Simulation summary

The (10-10) surface of wurtzite AlN in P63mc (10.8 Å film) was studied in PBE, where its ionization potential equals 5.64 eV. In experiments on AlN (P63mc), the ionisation energy is 9.5 eV (air-exposed epitaxial film, unchanged after sputter and anneal, synchrotron ARUPS).

Within PBEsol, a neutral Mn_Ni center in Ni4Mn3Al in Im-3m (32-atom cell) (remark: doubtful) is found to have a mean outward displacement of first-shell atoms from the defect site of 0.004 angstrom and a maximum atomic displacement in the host lattice of 0.054 angstrom.

The (010) surface of alumotantite (aluminium tantalate) (11.3 Å film) was studied in HSE06@PBE, where its ionization potential equals 8.36 eV.

Within LDA, the (001) surface of Al in Fm-3m (16.1 Å film) is found to have an E_surf of 1.10 J/m^2. Measurements on Al (Fm-3m) find a mean surface energy of 0.98 J/m².

Within PBE0, Mg2ZnO3 in P-3m1 is found to have a calculated max. energy gap near EF of 5.704 eV and a calculated gap between the highest occupied and lowest unoccupied levels of 5.704 eV.

Zr3CN in R-3 was studied in PBEsol, where its calculated band gap equals 0.00 eV.

GaAl3InSb5 in Cm was studied in r2SCAN, where its hole effective mass (harmonic mean over directions) equals 0.159 m₀ and its ΔH_mix relative to GaAl4Sb5 (Imm2) and GaIn4Sb5 (Imm2) equals 3.545 meV/atom.

CuPN2 (110) in I-42d (9.3 Å film) was studied in PBE+D3(BJ), where its calculated band gap equals 1.51 eV.

Within PBE, a neutral Cd vacancy (site 5 of 5) in Cd5S3Se2 in R3m (30-atom cell) is found to have a mean outward displacement of first-shell atoms from the defect site of -0.050 angstrom and a maximum atomic displacement in the host lattice of 0.209 angstrom.

Within PBEsol, a neutral N_i center in Ag5Pb2O6 in P-31m (26-atom cell) is found to have a density of states N(E) averaged over approximately EF ± 0.4 eV of 0.169 states/eV per atom.

Within PBE, chalcopyrite MgSnP2 (110) (6.3 Å film) is found to have an E_surf of 0.70 J/m^2.

A neutral V_O center (site 1 of 4) in LaYH2O4 in Pm (32-atom cell) was studied in PBEsol, where its mean outward displacement of first-shell atoms from the defect site equals 0.071 angstrom and its maximum atomic displacement in the host lattice equals 0.368 angstrom.

Within LDA, TaNbMoWAs8 in Cm is found to have a density of states N(E) averaged over approximately EF ± 0.4 eV of 0.340 states/eV per atom.

ScS in Immm was studied in PBEsol, where its density of states N(E) averaged over approximately EF ± 0.4 eV equals 0.507 states/eV per atom, its ħω_p (directional average) equals 6.782 eV and its orientationally averaged ρλ figure of merit equals 8.531 10⁻¹⁶ Ω m².

YFe2Si2 in I4/mmm was studied in PBEsol, where its unit-cell parameter a equals 3.917 angstrom and its unit-cell parameter c equals 9.441 angstrom. In the lab, it shows a = 3.907, c = 9.927 Å (ThCr2Si2 type).

Within PET-OMat-S+D3(BJ) (machine-learned potential), Mg5Zn3Se6Te2 in P1 is found to have a ΔHf of -0.90 eV/atom.